With r²SCAN, we obtain for beta-MnO2 (P42/mnm) a magnetic moment of 0.00 μB/atom.
Calculations on LiMn₂F₉ (P321) with r²SCAN yield a magnetic moment of 0.00 μB/atom.